Within DD-r²SCAN, a Tc substitutional on Hf in monoclinic hafnium oxide (P21/c) (total magnetization (μB): 1 for q = -2, 0 for q = -3) (remark: one charge is never the lowest (negative U); a lower electronic state was found; such values missed their lab check) is found to have a Franck–Condon relaxation energy in charge state -2 after a vertical transition from charge state -3 of 1.59 eV and a Franck–Condon relaxation energy in charge state -3 after a vertical transition from charge state -2 of 1.36 eV.